First-principles data

HISS run on vacant P site near the interface of pseudomorphic In0.5Ga0.5P on GaAs(001), 3.5 Å deep in In0.5Ga0.5P from interface 1, site coordinated by 2 Ga and 2 In (remark: one site in one model; includes a wider rearrangement of the stack; not converged with the cell's size; the same calculation in HSE06 missed its lab check) finished: ε(-1/-3) − E_VBM, GaAs = 1.53 eV